Computed values

ThPu2C2 in R-3m; r2SCAN; Th 6d partial density of states at the Fermi level per eV per Th atom 0.85; Th 5f partial density of states at the Fermi level per eV per Th atom 0.21; Pu 6d partial density of states at the Fermi level per eV per Pu atom 0.40; Pu 5f partial density of states at the Fermi level per eV per Pu atom 2.19; C 2p partial density of states at the Fermi level per eV per C atom 0.14
SrZrNi10 in Pmmm; r2SCAN; Sr 4d partial density of states at the Fermi level per eV per Sr atom 0.22; Zr 4d partial density of states at the Fermi level per eV per Zr atom 0.48; Ni 3d partial density of states at the Fermi level per eV per Ni atom 0.72
LaPt2Al4Si in P4/nmm; r2SCAN; La 5d partial density of states at the Fermi level per eV per La atom 0.58; La 4f partial density of states at the Fermi level per eV per La atom 0.097; Pt 5d partial density of states at the Fermi level per eV per Pt atom 0.16; Al 3p partial density of states at the Fermi level per eV per Al atom 0.32; Si 3p partial density of states at the Fermi level per eV per Si atom 0.30
InLa3 in P6_3/mmc; r2SCAN; La 5d partial density of states at the Fermi level per eV per La atom 1.13; La 4f partial density of states at the Fermi level per eV per La atom 0.13; In 5s partial density of states at the Fermi level per eV per In atom 0.029; In 5p partial density of states at the Fermi level per eV per In atom 0.27